DFT results

Q: What does PBEsol give for a (1 0 0)-oriented Al3Ca2 surface (#43) (t_film = 12.7 Å)?
A: The mean density of states in a window of roughly ±0.2 eV centred on EF is 0.686 states/eV per atom.

Task: estimate the PET-OMAD-S (machine-learned potential) result for GaLa5Se4 (#87).
Answer: heat of formation -1.65 eV/atom